crystal  space group  case  functional  remark  result
W<sub>3</sub>Mo<sub>2</sub>Ru<sub>3</sub>  No. 6  -  TM  -  density of states within about 0.2 eV of the Fermi level 0.996 states/eV per atom
UNiSn<sub>5</sub>  No. 123  -  LDA  -  magnetic moment 0.30 μB/atom
Zr4IrRh3As4  P-43m  -  LDA  -  electron effective mass 0.66 m_e
Cr<sub>2</sub>FeGaN  No. 123  +2.4% (001) biaxial strain, out-of-plane dimension fixed  rMS-RPBEl  doubtful  calculated band gap 0.00 eV